DFT results

Crystal & Case & Theory & Remark & O K-edge absorption threshold (taken at a cross-section of 0.25 Mb) [eV] & Centroid energy of the O K-edge absorption spectrum between 528 and 548 eV [eV] & Photon energy of the 1st of 2 absorption maxima at the oxygen K edge [eV] & Photon energy of O K-edge absorption peak 2 of 2 [eV] \\
\hline
amorphous InGaZnO4 (cooled at 3 K/ps) & O atom (neighbours Ga at 1.88 Å (which has 4 O), Ga at 1.92 Å (3 O), Zn at 1.98 Å (4 O), Zn at 2.19 Å (4 O); 2.12 Å from the defect) at an O vacancy (charge 0; the missing O was bonded to 1 In, 1 Ga and 1 Zn; nearest metals Ga at 1.5 Å, Zn at 1.8 Å, In at 1.8 Å, In at 3.4 Å and Zn at 3.4 Å), 1 eV broadening, energy scale calibrated to ZnO's measured peak & LAK with a full core hole on r2SCAN geometries & such values missed their lab check; a learned potential made the glass & 532.19 & 538.48 & 537.5 & 540.2 \\